Simulation summary

formula; case; theory; remark; Frenkel–Kontorova soliton width for a shear wall [nm]
antiparallel SnSe2 homobilayer switching from AbC AcB to AbC BaC stacking by interlayer sliding; under a vertical pressure of 1 GPa, sites lettered from the bottom, anions in capitals; r2SCAN+rVV10; this method missed its lab check; 2.88
parallel-stacked bilayer H-MoTe2 sliding from AbA BcB to AbA CaC; at +2% biaxial strain, sites lettered from the bottom, anions in capitals; rev-vdW-DF2; "the same calculation in r2SCAN+rVV10 missed its lab check; sensitive to the choice of valence shells"; 2.95
R-type BN bilayer whose stacking order changes from Ab Bc to Ab Ca as one layer slides over the other; under a vertical pressure of 8 GPa, sites lettered from the bottom, anions in capitals; DFT (LDA); the same calculation in r2SCAN+rVV10 missed its lab check; 3.64
antiparallel ZrSe2 homobilayer switching from AbC AcB to AbC BaC stacking by interlayer sliding; at +4% biaxial strain, sites lettered from the bottom, anions in capitals; DFT (LDA); the same calculation in r2SCAN+rVV10 missed its lab check; 4.34
antiparallel HfS2 homobilayer switching from AbC AcB to AbC BaC stacking by interlayer sliding; sites lettered from the bottom, anions in capitals; optB86b-vdW; "the same calculation in r2SCAN+rVV10 missed its lab check; sensitive to the choice of valence shells"; 4.79
antiparallel PtS2 homobilayer switching from AbC AcB to AbC BaC stacking by interlayer sliding; under a vertical pressure of 4 GPa, sites lettered from the bottom, anions in capitals; rev-vdW-DF2; "the same calculation in r2SCAN+rVV10 missed its lab check; sensitive to the choice of valence shells"; 1.97
bilayer WSe2 (0° twist, sliding from AbA BcB to AbA CaC); at +2% biaxial strain, sites lettered from the bottom, anions in capitals; r2SCAN+rVV10; this method missed its lab check; 4.10
antiparallel PtSe2 homobilayer switching from AbC AcB to AbC BaC stacking by interlayer sliding; at -2% biaxial strain, sites lettered from the bottom, anions in capitals; DFT (LDA); the same calculation in r2SCAN+rVV10 missed its lab check; 2.44